Calculated properties

HSE06 ΔSCF on r2SCAN+rVV10 geometries predicts that a C atom (in C5H5Mg; bonded to H, 2 C and Mg; one of 5 alike) of reacted MgCp2 (split into C5H5Mg (on O) and C5H5 (on Si)) on dried amorphous SiO2, with strained, exposed Si and 1.4 free OH per nm² (coverage 0.69 per nm²) (remark: its lab check passed, but had no case like this; one small patch, and a learned potential made the glass; the surface is metastable, as it has a lower form; other products may be lower) has a core-level C 1s binding energy (from the vacuum level of the adsorbate-free surface, calibrated to one measured line) of 290.32 eV. PBEsol ΔSCF on r2SCAN+rVV10 geometries predicts that a C atom (bonded to 2 H and 2 C; one of 2 alike) of intact adsorbed BuNH2 on Ru(0001) slab with H adatoms in threefold fcc sites at full monolayer coverage (adsorbate coverage of 0.99 per nm²) (remark: its lab check passed, but had no case like this; the hole is probably overscreened in this small cell) has a core-level C 1s binding energy (from the Fermi level, calibrated to one measured line) of 284.84 eV. r2SCAN ΔSCF on r2SCAN+rVV10 geometries predicts that a C atom (in CH3AlCl; bonded to 3 H and Al) of the adsorbed product of the step O-H* + AlMe2Cl → O-AlMeCl* + CH4 on hydroxylated (0001) surface of α-Al2O3 with a bridging OH density of 15.3 nm⁻² (adsorbate coverage of 0.73 per nm²) (remark: its lab check passed, but had no case like this; the product may have lower forms) has a core-level C 1s binding energy (from the vacuum level of the adsorbate-free surface, calibrated to one measured line) of 287.21 eV. PBEsol ΔSCF on r2SCAN+rVV10 geometries gives a C atom (bonded to H, 2 C and Hf; one of 5 alike) of intact adsorbed HfCp(NMe2)3 on clean m-HfO2(-111) (adsorbate coverage of 0.76 per nm²) (remark: its lab check passed, but had no case like this) a core-level C 1s binding energy (from the vacuum level of the adsorbate-free surface, calibrated to one measured line) of 289.82 eV. PBEsol ΔSCF on r2SCAN+rVV10 geometries predicts that a C atom (in CH3S; bonded to 3 H and S) of reacted MeSH (split into CH3S (on Si) and H (on Si)) on p(2×2) asymmetric-dimer reconstruction of clean Si(100) (adsorbate coverage of 0.85 per nm²) (remark: its lab check passed, but had no case like this; other products may be lower) has a core-level C 1s binding energy (from the vacuum level of the adsorbate-free surface, calibrated to one measured line) of 289.98 eV. PBEsol ΔSCF on r2SCAN+rVV10 geometries predicts that a C atom (in C4H4S; bonded to H and 2 C, and to Mo of the surface; C-C 1.43 Å, C-surface Mo 2.59 Å) of reacted thiophene (rearranged) on adsorbate-free Mo(110) (adsorbate coverage of 0.89 per nm²) (remark: its lab check passed, but had no case like this; other products may be lower) has a core-level C 1s binding energy (from the Fermi level, calibrated to one measured line) of 284.64 eV. PBEsol ΔSCF on r2SCAN+rVV10 geometries gives a C atom (bonded to H and 2 C, and to Ir of the surface; C-C 1.48 to 1.52 Å, C-surface Ir 2.12 Å; one of 3 alike) of intact adsorbed CpH on bare Ir(111) (coverage 0.98 per nm²) (remark: its lab check passed, but had no case like this) a core-level C 1s binding energy (from the Fermi level, calibrated to one measured line) of 283.78 eV.